Computed values

CH3CH2I(ads) → C2H5(ads) + I(ads) on Ru(0001) with 1.3 nm⁻² of preadsorbed 1,5-cyclooctadiene (1.59 nm² cell, cod: 1,5-cyclooctadiene) was studied in RPBE//rev-vdW-DF2 (remark: any barrier to entering the layer is left out; further bonds break past the saddle), where its transition-state energy referenced to the vapor-phase reactant equals 0.00 eV.